When partially F-substituted Si(100)-(2×1):Cl (one Cl per dimer atom, 6.8 Cl nm⁻² exchanged for F) (surface unit cell of 1.18 nm²) is calculated with rev-vdW-DF2//r²SCAN+rVV10 (remark: r2SCAN+rVV10 missed its lab check on level shifts), the vacuum-level shift ΔE_vac from the unmodified surface, with the slab-interior potential as reference is 0.54 eV.